Calculations on beta-Hg with DFT (r2SCAN) (remark: doubtful: it relaxed to a cell whose proportions differ from the given one's by over 8%) yield a density of states within about 0.2 eV of the Fermi level of 0.187 states/eV per atom, a mean Fermi velocity of 10.36 10⁵ m/s, a shear modulus (Hill average) of 3.23 GPa, a Young's modulus (Hill average) of 9.14 GPa, an elastic constant C11 of 19.61 GPa and an elastic constant C12 of 16.23 GPa. When Hg (solid, R-3m) is measured, the Young's modulus is 27.4 GPa (83 K).

Calculations on Zr2NiAuIn (Cmmm) (+1.2% shear, axes [001] and [010]) with revPBE yield a density of states within about 0.2 eV of the Fermi level of 0.626 states/eV per atom, an energy relative to the unstrained cell of 0.546 meV/atom and a shear stress of 0.758 GPa.

With DFT-PBEsol, we obtain for HfVRe (Imma) (-1% uniaxial deformation along [100]) a density of states within about 0.2 eV of the Fermi level of 0.505 states/eV per atom, an energy relative to the unstrained cell of 1.121 meV/atom and a uniaxial stress, positive in tension of -2.096 GPa.

Calculations on TaNbP2 (P-6m2) (under 8 GPa) with DFT (r2SCAN) yield a density of states within about 0.2 eV of the Fermi level of 0.147 states/eV per atom.

With DFT-PBE, we obtain for TiSi (Cmmm) ((010) plane strained biaxially by +0.5%) a density of states within about 0.2 eV of the Fermi level of 0.535 states/eV per atom, a mean Fermi velocity of 4.460 10⁵ m/s, an energy relative to the unstrained cell of 0.339 meV/atom and a mean in-plane stress, positive in tension of 0.880 GPa.

With PBEsol+SOC, we obtain for CuGaAl (Fmmm) ((001) plane strained biaxially by +3%) a density of states within about 0.2 eV of the Fermi level of 0.356 states/eV per atom.

Calculations on GePbC2 (R3m) with DFT (LDA) yield a density of states within about 0.2 eV of the Fermi level of 0.360 states/eV per atom and a mean Fermi velocity of 4.895 10⁵ m/s.

With DFT-PBE, we obtain for Sr2AgAuP2 (P-6m2) a density of states within about 0.2 eV of the Fermi level of 0.031 states/eV per atom.